1. 4H-SiC (P6₃mc), complex formed by fluorine incorporated on the carbon sublattice and nitrogen incorporated on the carbon sublattice, 4H polytype, charge -1, spin 1/2, on the hexagonal site of C and the quasi-cubic site of C, about C1 symmetry, nucleus: C with 4 Si at 1.88 to 1.93 Å, 1.93 Å from the atom with the most spin: DFT-HSE06 A_iso(¹³C) 25.7 MHz, ¹³C anisotropic hyperfine parameter b (A∥ = a + 2b) 2.86 MHz, local spin population from Voronoi analysis 0.040 electrons, PAW-sphere s spin population of the atom 0.004 electrons, PAW-sphere p spin population of the atom 0.012 electrons